DFT (r2SCAN) gives Sn on In's site next to Zn on Ga's site in CuAu-I ordered InGaAs2 (P-4m2) (In and Ga in alternate (001) planes (the real alloy is mostly random), charge 0) (remark: such values missed their lab check; one k-point can split like atoms by about 0.3 eV) an initial-state As 3d core-level shift ΔE$_B$ with respect to the perfect crystal for the atom at 1.5 Å from the defect centre of 0.09 eV, an initial-state As 3d core-level shift ΔE$_B$ with respect to the perfect crystal for the atom at 3.2 Å from the defect centre of -0.29 eV, an initial-state As 3d BE shift vs. pristine bulk (one atom at 3.3 Å from the defect center, lower-valued of 2 distinct environments there) of -0.30 eV, an As 3d BE shift vs. defect-free bulk in the initial-state approximation (single atom 3.3 Å from the defect centre, higher-valued of 2 environments at this distance) of 0.34 eV, an initial-state As 3d core-level shift ΔE$_B$ with respect to the perfect crystal for the atom at 3.4 Å from the defect centre of 0.35 eV and an initial-state As 3d core-level shift ΔE$_B$ with respect to the perfect crystal for the atom at 4.3 Å from the defect centre of -0.30 eV.
LAK on r2SCAN geometries predicts that an O atom (bonded to 1 Ga and 2 Zn at 1.81 to 1.93 Å) in amorphous indium gallium zinc oxide with an atomic ratio of In:Ga:Zn = 1:1:4 (sample 6, generated by quenching, no defect introduced) (remark: such values missed their lab check; a learned potential made the glass) has an electric quadrupole coupling constant C_Q of the O-17 nucleus of 4.92 MHz.
HSE06 ΔSCF on r2SCAN+rVV10 geometries predicts that a C atom (bonded to 2 H and 2 C; C-C 1.52 to 1.53 Å) of intact adsorbed BuPO3H2 on amorphous Al2O3 with 7.2 OH per nm² (coverage 0.45 per nm²) (remark: its lab check passed, but had no case like this; one small patch, and a learned potential made the glass; the surface is metastable, as it has a lower form) has a C 1s core-level binding energy (CLBE, from the surface's pre-adsorption vacuum level, aligned to one measured peak) of 290.07 eV.
harmonic transition-state theory on r2SCAN+rVV10//rev-vdW-DF2 gives the reaction Rh(hfac)(CO)2* → Rh(CO)2* + hfac* on Rh(111) precovered with 2.5 CH3 per nm² (1.57 nm² cell, hfac: hexafluoroacetylacetonate) (remark: the same calculation in rev-vdW-DF2 missed its lab check on clean surfaces' barriers; the barrier may be too high, as the path starts above the reactants' lowest state; the search may have missed a lower arrangement of the layer; the slab's lower magnetic state isn't used; may be too fast, as any rise to the separated fragments isn't counted) a lg(k$_{fwd}$/s⁻¹) at 200 °C of 2.0, a lg(k$_{fwd}$/s⁻¹) at 300 °C of 4.1, a lg(k$_{fwd}$/s⁻¹) at 400 °C of 5.5 and a log10(reaction probability per collision from the gas) at 300 °C, site blocking by the layer ignored of 0.0.
LAK with a full core hole on r2SCAN geometries gives an O atom (neighbours In at 2.10 Å (which has 5 O), In at 2.16 Å (6 O), In at 2.23 Å (6 O), In at 2.38 Å (6 O)) in a-In-Zn-O (cation ratio In:Zn = 5:1) (1 eV broadening applied, energies calibrated with the experimental ZnO peak, for defect-free quenched realization 7 after reorganising to a lower-energy structure) (remark: such values missed their lab check; a learned potential made the glass) a rising-edge energy at 0.25 Mb in the O K-edge absorption spectrum of 531.32 eV, a center of gravity of the O K-edge absorption from 528 to 548 eV of 538.21 eV, a location of the 1st of 3 maxima in the O K-edge absorption cross-section of 533.2 eV, an O K-edge absorption peak energy (2nd of 3 peaks) of 535.7 eV and an O K-edge absorption peak energy (3rd of 3 peaks) of 539.7 eV.
r2SCAN-D4//ωB97X-D3(BJ) gives the gas-phase oxidative-addition pathway from RhCl(CO)$_2$ + PH$_3$ to RhH(PH$_2$)Cl(CO)$_2$ (remark: the same calculation in ωB97M-V missed its lab check on activation energies; the saddle lies below the product) a 298 K activation enthalpy for the singlet channel measured from the separated-reactant asymptote of -54.1 kJ/mol.
DFT (r2SCAN) gives Zn_i at the 30° Al-core Shockley partial in AlP (F-43m) (Burgers vector 1/6⟨112⟩, line along ⟨110⟩, glide plane (111), core structure: glide set, with its core atoms paired along the line, one defect per 15.5 Å of line) (remark: this method missed its lab check in Si) a segregation energy to the dislocation for charge state 0, sign chosen so that positive means attraction of 1.16 eV.
r2SCAN on HSE06 geometries predicts that the $\mathrm{Cu_{Ge}}$ defect in rutile GeO$_2$ (charge +1, spin 2, about C2v symmetry, nucleus: Ge with 6 O at 1.82 to 1.98 Å, 2.94 Å from the atom with the most spin, mean of 2 alike) (remark: not a gapped ground state in this method; the isotropic part lacks core polarization) has an isotropic component of the germanium-73 hyperfine tensor of 3.88 MHz and an anisotropic ⁷³Ge hyperfine coupling constant b (A∥ = a + 2b) of -0.09 MHz.
RPBE//rev-vdW-DF2 gives the splitting of surface-bound N$_2$H$_4$ into surface-bound NH$_2$NH and H on the ruthenium (10-15) surface already carrying 1.8 cyclopentadienyl ligands per square nanometer (1.69 nm² of surface per periodic cell) a forward barrier E$_a$,fwd, referenced to the adsorbed reactant of 0.65 eV and a reverse E$_a$ relative to isolated adsorbed products of 1.32 eV.
optB88-vdW//rev-vdW-DF2 predicts that CH3CHOH adsorbed on Mo(110) precovered with 1.1 PhMe per nm² (1.75 nm² of surface per periodic cell) (remark: the same calculation in rev-vdW-DF2 missed its lab check on clean surfaces; the clean surface's cell may differ in width) has an adsorption energy difference from the bare surface (positive if weaker) of 0.06 eV.
DD-PBE0 on HSE06 geometries gives a nearest-neighbor $\mathrm{V_{In}}$–$\mathrm{Si_{In}}$ pair in zinc blende InP (F-43m) (charge -1, spin 1/2, about C1 symmetry, nucleus: P with 4 In at 2.56 to 2.57 Å, 4.09 Å from the atom with the most spin) (remark: the isotropic part lacks core polarization) a ³¹P Fermi contact hyperfine constant of 27.1 MHz and a ³¹P anisotropic hyperfine coupling constant b (A∥ = a + 2b) of 16.6 MHz.
DFT (r2SCAN) predicts that Ag diffusion along the Cu(111)/N-terminated TiN(111) coincidence interface (4:3 supercell match, relative rotation 30°, with the strain (-2.4% and -2.4%) applied to TiN) (remark: this method missed its lab check; an idealized interface) has a ΔE$_{sub}$ of Ag relative to the most stable Ag state there of 0.00 eV and a ΔE(Ag_Cu–V_Cu) vs. the lowest-energy Ag configuration there of 0.12 eV.